Sn₃GaHf₅ (P6₃/mcm), (0001) face by r2SCAN → work function 4.0 eV
In₈MgCu₇Te₁₆ (I4̄), (101) face by r2SCAN → surface energy 0.3 J/m2
smithsonite (zinc(II) carbonate) (R3̄c) by the study of doping limits (r2SCAN, against HSE06's band edges) → n-type doping limit below the conduction-band bottom 1.73 eV, p-type doping limit above the valence-band top 0.73 eV, lower doping limit 0.73 eV
Ni₃CuO₆ (Cmmm) by r2SCAN → formation energy -0.9 eV/atom
NiZr₆Sb₂ (P6̄2m), Oᵢ by r2SCAN → binding energy of one added O atom 4.52 eV, volume that one added O atom takes up 9.1 Å³, change of the cell's net moment with one O atom added 0.00 μB
IrZr (Cmcm), (151) face by r2SCAN → work function 4.0 eV
Co₃MnZrSc (R3m), (0001) face by r2SCAN → surface energy 2.2 J/m2
NaIn3As2Se2 (P-4m2), neutral Se vacancy, Se-rich by r2SCAN+rVV10 → formation energy 2.7 eV
magnesium indium telluride (MgIn₂Te₄) (I4̄) by HSE06 → volume 36 Å³/atom
Y4Mg3In (Im-3m), face: (1 0 0) by r2SCAN → surface energy of the lowest termination of (100) 0.94 J/m², work function of the lowest termination of (100) 3.47 eV
Cs2SiF6 (Fm-3m) by HSE06 → theoretical band gap 9.6 eV
Hf₃CP (Cmcm) by r2SCAN → formation energy -1.1 eV/atom